Calculated properties

Compound; Symmetry; Functional; Result
Ba8AgAs5; I-4; r2SCAN+rVV10; distance to the next valence band 0.01 eV
strontium niobium oxynitride (SrNbO2N); Ima2; r2SCAN shifted to the HSE06 gap; "refractive index at long wavelengths 2.38; electronic permittivity 5.68; refractive index at 589 nm 2.51; birefringence at long wavelengths 0.228; birefringence at 589 nm 0.306; onset of direct absorption at 1 per μm 3.05 eV"